Calculations on SiCl4 adsorbed on α-quartz SiO2(0001) with 9.7 geminal silanols per nm² (coverage 0.70 per nm², intact) with r2SCAN+rVV10 yield a shortest nonbonded distance from adsorbate Cl to surface Si of 3.81 Å and a largest change in Si-Cl bond length on adsorption of 0.004 Å. With r2SCAN+rVV10, we obtain for the SiCl₄/Si₀.₅Ge₀.₅(100) adsorption system, clean p(2×2) substrate with buckled dimers (coverage 0.82 per nm², intact) (remark: one random arrangement of the alloy; at best metastable, as a reacted form is lower in r2SCAN+rVV10) a shortest nonbonded distance from adsorbate Cl to surface Si of 3.37 Å and a largest change in Si-Cl bond length on adsorption of 0.011 Å. Calculations on SiMe2Cl2 adsorbed on bare CoSi2(111), ending in a Si-Co-Si trilayer (coverage 0.91 per nm², intact) with r2SCAN+rVV10 (remark: at best metastable, as a reacted form is lower in r2SCAN+rVV10) yield a shortest nonbonded distance from adsorbate Cl to surface Si of 3.79 Å.